## LiGa2ZrTa3O13 in P21, monoclinic
HSE results
calculated bandgap: 5.22 eV

## CuGaSnS4 in I-4
HSE results
calculated bandgap: 1.79 eV